Simulation summary

| formula | symmetry | functional | remark | computed band gap [eV] |
|---|---|---|---|---|
| triclinic AlBe2CdCuTe5 | #1 | HSE06 | - | 2.47 |
| In2Ga3O6N | P3m1 | HSE06 | - | 1.90 |
| monoclinic MoRbBr4 | #14 | HSE06 | - | 3.43 |
| triclinic CaGe5P6Se18 | #1 | HSE06 | - | 2.29 |
| cubic Al3TlTe5 | #198 | HSE06 | - | 1.50 |
| orthorhombic GeSi8C9 | #44 | r2SCAN | - | 1.59 |
| orthorhombic Ba2Ge4Te3Se7 | #46 | G0W0 with spin-orbit coupling | - | 1.86 |
| tetragonal In2CuLiTe4 | #82 | HSE06 | - | 1.52 |
| cubic Th3PoO8 | #221 | HSE06 | - | 3.56 |
| rhombohedral SnPtTe2Cl2 | #166 | HSE06 | - | 1.18 |
| cubic Mg8Cs2Te9 | #221 | r²SCAN+rVV10 | - | 1.32 |
| rhombohedral DyTlSe2 | #166 | HSE06 | 4f levels left out | 1.71 |
| orthorhombic PdCaO3 | #63 | HSE06 | - | 2.50 |
| trigonal Bi2PTe3IBr2 | #157 | rev-vdW-DF2 | - | 0.86 |
| tetragonal PtBeS2 | #115 | HSE06 | - | 2.30 |
| rhombohedral Al3Ga2Cu5O10 | #166 | an optimally tuned hybrid with spin-orbit coupling | - | 3.50 |